DFT results

A Ga atom (bonded to 4 O; 3.05 Å from the defect) at an O vacancy holding two H (charge 0; as two H on metals; the missing O was bonded to 2 Ga; nearest metals Ga at 1.7 Å, Ga at 1.9 Å, Ga at 2.6 Å, In at 3.4 Å and In at 3.5 Å) in amorphous In-Ga mixed oxide with a molar In-to-Ga ratio of 1:2 was studied in HSE06 on r2SCAN geometries (remark: such values missed their lab check; a learned potential made the glass; includes a lasting rearrangement of the glass), where its ⁷¹Ga QCC (C_Q) equals 11.7 MHz.

A Ga atom (bonded to 5 O; 2.97 Å from the defect) at interstitial H (charge +1; as a hydroxyl; nearest metals Ga at 2.3 Å, Ga at 2.5 Å, Ga at 2.6 Å, Ga at 3.0 Å and Ga at 3.2 Å) in amorphous In-Ga mixed oxide with a molar In-to-Ga ratio of 1:5 was studied in r²SCAN (remark: such values missed their lab check; a learned potential made the glass), where its ⁷¹Ga QCC (C_Q) equals -5.8 MHz and its ηQ equals 0.57.

Within r²SCAN, a Ga atom (bonded to 4 O; to 5 O without the defect; 2.24 Å from the defect) at an O vacancy (charge 0; the missing O was bonded to 1 In and 2 Ga; nearest metals In at 1.6 Å, Ga at 1.7 Å, Ga at 2.2 Å, Zn at 3.4 Å and Zn at 3.5 Å) in amorphous 2:1:1 indium-gallium-zinc oxide (remark: such values missed their lab check; a learned potential made the glass) is found to have a ⁷¹Ga QCC (C_Q) of 31.1 MHz and a ηQ of 0.24.

Within LAK on r2SCAN geometries, a Ga atom (bonded to 5 O at 1.91 to 1.99 Å) in amorphous In-Ga-Zn oxide (In:Ga:Zn = 1:4:1) (defect-free, quenched sample 7) (remark: such values missed their lab check; a learned potential made the glass) is found to have a ⁷¹Ga QCC (C_Q) of 16.8 MHz.

Within HSE06 on r2SCAN geometries, a Ga atom (neighbours O at 1.83, 1.85 and 1.90 Å; H at 1.58 Å; nearest metal Ga at 3.01 Å; 1.58 Å from the defect) at an O vacancy holding two H (charge 0; as two H on metals; the missing O was bonded to 2 In and 2 Ga; nearest metals Ga at 2.0 Å, Ga at 2.0 Å, In at 2.6 Å, In at 2.6 Å and Ga at 3.5 Å) in amorphous In-Ga mixed oxide with a molar In-to-Ga ratio of 2:1 (remark: such values missed their lab check; a learned potential made the glass) is found to have a ⁷¹Ga QCC (C_Q) of 12.0 MHz and a ηQ of 0.76.

A Ga atom (bonded to 5 O and 1 H; to 5 O without the defect; 2.15 Å from the defect) at an O vacancy holding two H (charge +2; as one H on metal and a hydroxyl; the missing O was bonded to 1 Ga and 3 Zn; nearest metals Zn at 1.8 Å, Zn at 1.9 Å, Ga at 2.2 Å, Zn at 2.9 Å and Ga at 3.3 Å) in amorphous In-Ga-Zn oxide (In:Ga:Zn = 1:3:2) was studied in HSE06 on r2SCAN geometries (remark: such values missed their lab check; a learned potential made the glass), where its ⁷¹Ga QCC (C_Q) equals 32.1 MHz.

Within HSE06 on r2SCAN geometries, a Ga atom (bonded to 5 O; 2.48 Å from the defect) at an O vacancy holding two H (charge +2; as one H on metal and a hydroxyl; the missing O was bonded to 2 Ga and 1 Zn; nearest metals Zn at 1.7 Å, Ga at 1.8 Å, Ga at 3.1 Å, Ga at 3.3 Å and Ga at 3.3 Å) in amorphous Ga-Zn mixed oxide with a molar Ga-to-Zn ratio of 2:1 (remark: such values missed their lab check; a learned potential made the glass; includes a lasting rearrangement of the glass) is found to have a ⁷¹Ga QCC (C_Q) of 19.2 MHz.

A Ga atom (bonded to 4 O; 3.82 Å from the defect) at an O vacancy holding one H (charge +1; as H on metal; the missing O was bonded to 2 Ga and 1 Zn; nearest metals Ga at 1.8 Å, Zn at 2.1 Å, Ga at 2.8 Å, Zn at 2.9 Å and Ga at 3.2 Å) in amorphous Ga-Zn oxide (Ga:Zn = 1:1) was studied in LAK on r2SCAN geometries (remark: such values missed their lab check; a learned potential made the glass), where its ⁷¹Ga QCC (C_Q) equals -13.1 MHz.

A Ga atom (bonded to 5 O; to 4 O without the defect; 3.78 Å from the defect) at interstitial H (charge -1; as a hydroxyl; nearest metals Ga at 2.5 Å, Ga at 2.5 Å, Ga at 2.8 Å, Ga at 2.9 Å and Ga at 3.1 Å) in amorphous form of Ga2O3 was studied in HSE06 on r2SCAN geometries (remark: such values missed their lab check; a learned potential made the glass; metals trap two of the electrons), where its ⁷¹Ga QCC (C_Q) equals 18.7 MHz.

A Ga atom (bonded to 4 O at 1.79 to 1.99 Å) in amorphous Ga-Zn mixed oxide with a molar Ga-to-Zn ratio of 1:2 (defect-free, quenched sample 6) was studied in r2SCAN with semicore states (remark: such values missed their lab check; a learned potential made the glass), where its ⁷¹Ga QCC (C_Q) equals 30.8 MHz.

A Ga atom (bonded to 4 O; 2.32 Å from the defect) at an O vacancy (charge +2; the missing O was bonded to 1 In and 2 Ga; nearest metals In at 2.0 Å, Ga at 2.3 Å, Ga at 2.5 Å, Ga at 3.5 Å and Ga at 3.7 Å) in amorphous 2:3:1 indium-gallium-zinc oxide was studied in LAK on r2SCAN geometries (remark: such values missed their lab check; a learned potential made the glass; includes a lasting rearrangement of the glass), where its ⁷¹Ga QCC (C_Q) equals 24.8 MHz.

Within LAK on r2SCAN geometries, a Ga atom (with a share of the trapped electrons; neighbours O at 1.86, 1.86 and 1.91 Å; nearest metal Ga at 2.40 Å; 1.43 Å from the defect) at an O vacancy (charge 0; the missing O was bonded to 3 Ga; nearest metals Ga at 1.4 Å, Ga at 1.6 Å, Ga at 2.6 Å, Ga at 3.3 Å and Ga at 3.3 Å) in amorphous Ga-Zn mixed oxide with a molar Ga-to-Zn ratio of 5:1 (remark: such values missed their lab check; a learned potential made the glass; includes a lasting rearrangement of the glass) is found to have a ⁷¹Ga QCC (C_Q) of -26.5 MHz and a ηQ of 0.71.

A Ga atom (bonded to 4 O at 1.85 to 1.91 Å) in amorphous 1:3:6 indium-gallium-zinc oxide (defect-free, quenched sample 6) was studied in LAK on r2SCAN geometries (remark: such values missed their lab check; a learned potential made the glass), where its ⁷¹Ga QCC (C_Q) equals 27.9 MHz.

A Ga atom (bonded to 4 O at 1.87 to 1.89 Å) in amorphous 3:1:1 indium-gallium-zinc oxide (defect-free, quenched sample 6) was studied in LAK on r2SCAN geometries (remark: such values missed their lab check; a learned potential made the glass), where its ⁷¹Ga QCC (C_Q) equals -12.3 MHz.

A Ga atom (bonded to 4 O; 2.62 Å from the defect) at interstitial H (charge -1; as a hydroxyl; nearest metals Ga at 2.3 Å, Ga at 2.5 Å, In at 2.6 Å, Ga at 2.6 Å and In at 2.9 Å) in amorphous In-Ga mixed oxide with a molar In-to-Ga ratio of 1:1 was studied in LAK on r2SCAN geometries (remark: such values missed their lab check; a learned potential made the glass; metals trap two of the electrons, and in HSE06 such forms are almost never as stable as charge +1; includes a lasting rearrangement of the glass), where its ⁷¹Ga QCC (C_Q) equals -15.3 MHz.

Within LAK on r2SCAN geometries, a Ga atom (bonded to 5 O at 1.82 to 2.22 Å) in amorphous 2:1:2 indium-gallium-zinc oxide (defect-free, quenched sample 6) (remark: such values missed their lab check; a learned potential made the glass) is found to have a ⁷¹Ga QCC (C_Q) of 35.2 MHz.

Within HSE06 on r2SCAN geometries, a Ga atom (bonded to 4 O; 3.74 Å from the defect) at an O vacancy (charge 0; the missing O was bonded to 4 In; nearest metals In at 1.8 Å, In at 1.9 Å, In at 1.9 Å, In at 3.6 Å and In at 3.7 Å) in amorphous 5:1:3 indium-gallium-zinc oxide (remark: such values missed their lab check; a learned potential made the glass) is found to have a ⁷¹Ga QCC (C_Q) of -16.5 MHz.

A Ga atom (bonded to 4 O; 3.77 Å from the defect) at an O vacancy (charge 0; the missing O was bonded to 2 In and 1 Ga; nearest metals Zn at 1.5 Å, Ga at 1.8 Å, In at 2.2 Å, In at 2.4 Å and In at 3.7 Å) in amorphous 1:2:1 indium-gallium-zinc oxide was studied in LAK on r2SCAN geometries (remark: such values missed their lab check; a learned potential made the glass; the sign means little, as η is near 1), where its ⁷¹Ga QCC (C_Q) equals -10.8 MHz.

A Ga atom (bonded to 4 O at 1.83 to 1.89 Å) in amorphous In-Ga-Zn oxide (In:Ga:Zn = 2:1:3) (defect-free, quenched sample 6) was studied in r2SCAN with semicore states (remark: such values missed their lab check; a learned potential made the glass), where its ⁷¹Ga QCC (C_Q) equals 16.8 MHz.

Within r²SCAN, a Ga atom (bonded to 4 O; 2.98 Å from the defect) at an O vacancy holding one H (charge -1; as H on metal; the missing O was bonded to 2 In and 2 Zn; nearest metals Zn at 1.8 Å, Zn at 2.0 Å, In at 2.1 Å, In at 2.6 Å and Zn at 3.8 Å) in amorphous form of InGaZnO4 (remark: such values missed their lab check; a learned potential made the glass; it may ionize in a larger cell; metals trap two of the electrons, and in HSE06 such forms are almost never as stable as charge +1) is found to have a ⁷¹Ga QCC (C_Q) of -20.4 MHz and a ηQ of 0.55.

A Ga atom (bonded to 4 O; 3.62 Å from the defect) at an O vacancy holding one H (charge +1; as H on metal; the missing O was bonded to 2 Ga and 1 Zn; nearest metals Ga at 1.9 Å, Ga at 2.0 Å, Zn at 2.6 Å, Zn at 3.0 Å and Zn at 3.4 Å) in amorphous Ga-Zn oxide (Ga:Zn = 1:5) was studied in HSE06 on r2SCAN geometries (remark: such values missed their lab check; a learned potential made the glass), where its ⁷¹Ga QCC (C_Q) equals -16.4 MHz.

A Ga atom (bonded to 4 O and 1 H; to 4 O without the defect; 1.64 Å from the defect) at an O vacancy holding two H (charge 0; as two H on metals; the missing O was bonded to 2 Ga and 1 Zn; nearest metals Ga at 1.6 Å, Ga at 2.1 Å, Zn at 2.1 Å, Ga at 3.2 Å and In at 3.5 Å) in amorphous 10:1:1 indium-gallium-zinc oxide was studied in LAK on r2SCAN geometries (remark: such values missed their lab check; a learned potential made the glass; includes a lasting rearrangement of the glass), where its ⁷¹Ga QCC (C_Q) equals -11.2 MHz.

Within r²SCAN, a Ga atom (neighbours O at 1.83, 1.86 and 1.91 Å; H at 1.60 Å; nearest metal In at 2.94 Å; 1.6 Å from the defect) at an O vacancy with one H 2.0 Å away (charge -1; as H on metal; the missing O was bonded to 3 In and 1 Ga; the metals nearest to the vacant site are Ga at 1.8 Å, In at 1.8 Å, In at 2.2 Å, In at 2.4 Å and Ga at 3.8 Å) in amorphous 3:2:1 indium-gallium-zinc oxide (remark: such values missed their lab check; a learned potential made the glass; it may ionize in a larger cell; metals trap two of the electrons, and in HSE06 such forms are almost never as stable as charge +1) is found to have a ⁷¹Ga QCC (C_Q) of -19.8 MHz and a ηQ of 0.70.

Within HSE06 on r2SCAN geometries, a Ga atom (bonded to 5 O; to 4 O without the defect; 2.59 Å from the defect) at interstitial H (charge -1; as a hydroxyl; nearest metals Zn at 2.4 Å, Zn at 2.4 Å, Zn at 2.4 Å, Ga at 2.6 Å and In at 2.7 Å) in amorphous 5:1:6 indium-gallium-zinc oxide (remark: such values missed their lab check; a learned potential made the glass; it may ionize in a larger cell; metals trap two of the electrons, and in HSE06 such forms are almost never as stable as charge +1; includes a lasting rearrangement of the glass) is found to have a ⁷¹Ga QCC (C_Q) of -19.4 MHz.

Within r²SCAN, a Ga atom (bonded to 4 O; 3.31 Å from the defect) at interstitial H (charge +1; as a hydroxyl; nearest metals In at 2.7 Å, Zn at 2.7 Å, Zn at 2.8 Å, In at 2.8 Å and In at 2.9 Å) in amorphous In-Ga-Zn oxide (In:Ga:Zn = 4:1:1) (remark: such values missed their lab check; a learned potential made the glass) is found to have a ⁷¹Ga QCC (C_Q) of 10.8 MHz and a ηQ of 0.42.

Within r2SCAN with semicore states, a Ga atom (bonded to 4 O at 1.82 to 1.87 Å) in amorphous 1:1:2 indium-gallium-zinc oxide (defect-free, quenched sample 7) (remark: such values missed their lab check; a learned potential made the glass) is found to have a ⁷¹Ga QCC (C_Q) of -7.7 MHz.